DFT results

manganese titanium oxide (Mn2TiO6) (P4_2/mnm) by DFT-r2SCAN => ρ_calc 4.88 g/cc, signed distance to the hull of all other phases (positive above) 18 meV atom⁻¹, cohesive energy 5.56 eV/atom
potassium thallium gallium fluoride (KTl2GaF6) (C2/m) by r2SCAN+rVV10 => magnetic moment 0.0 Bohr magnetons per atom
Ba2VO(PO4)2·H2O (Cm) by r2SCAN+U => E_form -2.7 eV/atom
chromium vanadium bromide (CrVBr4) (C2/c), transition: Néel by PBE force theorem, Monte Carlo => antiferromagnetic ordering temperature T_N (force theorem) 130 K
strontium calcium manganese phosphide (SrCaMn2P4) (Amm2) by DFT-r2SCAN => volume per atom 20 A^3/atom
cesium sodium gallium fluoride (Cs2NaGaF6) (I-4) by DFT-HSE06 => theoretical bandgap energy 7.6 eV
YTh2Ni3Al3 (Amm2), no spin by DFT-r2SCAN => ρ_calc 7.91 g/cc, cohesive energy 5.14 eV/atom, DOS(EF) 0.507 per eV per atom
mercury fluoride (HgF2) (Fm-3m) by DFT-HSE06 => magnetic moment 0.0 Bohr magnetons per atom
barium lanthanum fluoride (BaLaF5) (I4_1md) by DFT-r2SCAN => ρ_calc 5.80 g/cc, signed distance to the hull of all other phases (positive above) 39 meV atom⁻¹, cohesive energy 5.82 eV/atom
CsH2P (Amm2) by G0W0 with the Bethe-Salpeter equation (from r2SCAN) (remark: estimated for the indirect exciton, with the direct one at 3.50 eV) => theoretical optical band gap (G0W0-BSE) 3.19 eV
rubidium gadolinium vanadium oxide (Rb3GdV2O8) (P-3m1) by DFT-PBE => magnetic moment 0.0 Bohr magnetons per atom
Na2(OH)I (I4/mmm) by DFT-PBE => E_form -1.3 eV/atom